Simulation summary

## Rb2CeNpS6 [Fm-3m]
r²SCAN+rVV10 results
ΔE to next VB (same spin): 0.00 eV